- an As vacancy with added 2 F near the interface of Al2O3 on As-terminated GaAs(001), 0.7 Å into the GaAs from interface 1, the upper As-terminated (001) face of GaAs against Al2O3: TASK (remark: one site in one model; shallow levels aren't counted; includes a wider rearrangement of the stack; the defect moves or rebonds away from this site) stable charge with the Fermi level at the VBM of GaAs 1 e, stable charge with the Fermi level at the CBM of GaAs -1 e